Calculated properties

| Formula | Case | Theory | Remark | log10 of the ZPE-corrected reverse rate constant in s⁻¹ at 125 °C | log10 of the ZPE-corrected reverse rate constant in s⁻¹ at 400 °C |
|---|---|---|---|---|---|
| a Si dangling bond (backed by three C) near the interface of SiO2 on 4H-SiC(11-20) | 0.8 Å into the 4H-SiC from interface 1, total charge 0, reaction: Si-H + H2O → Si-OH + H2 | r2SCAN + transition-state theory with a kT/h prefactor | one path at one site in one model; more than one step, with one saddle converged; the products have a lower arrangement; not checked against measurements | 8.9 | 10.8 |
| interfacial Si dangling bond (O₂Si back-bonds) at the Si(111)/SiO2 interface | 1.4 Å into the amorphous SiO2 from interface 1, total charge 0, reaction: Si• + H2O → Si-OH + H | RPBE + transition-state theory with a kT/h prefactor | one path at one site in one model; the bonds that change differ from those named; the released atom ends up bonded, not free; an end point may not be fully relaxed; only one step of a longer route, starting from an intermediate; not checked against measurements | 6.8 | 9.5 |
| Ge dangling bond with mixed back-bonding (two Si, one Ge) near SiO2-covered relaxed Si0.5Ge0.5(001) | 0.5 Å into the Si0.5Ge0.5 from interface 2, total charge 0, reaction: Ge-H + HCl → Ge-Cl + H2 | HSE06 + transition-state theory with a kT/h prefactor | one path at one site in one model; not checked against measurements | -0.9 | 5.0 |
| dangling bond of O3≡Si• type near the SiO2/Si0.75Ge0.25(001) interface (Si0.75Ge0.25 strained to Si) | 3.6 Å into the amorphous SiO2 from interface 2, total charge 0, reaction: Si-H + NH3 → Si-NH2 + H2 | RPBE + transition-state theory with a kT/h prefactor | one path at one site in one model; the products have a lower arrangement; not checked against measurements | -6.3 | 1.8 |
| a Si dangling bond (backed by two Si and one O) near the interface of HfSiO4 on Si(001) | 0.7 Å into the Si from interface 1, the upper (001) face of Si against HfSiO4, total charge 0, reaction: Si-H + H′2 → Si-H′ + HH′ | r2SCAN+rVV10 + transition-state theory with a kT/h prefactor | one path at one site in one model; the products have a lower arrangement; the same calculation in HSE06 missed its lab check | -11.4 | -1.2 |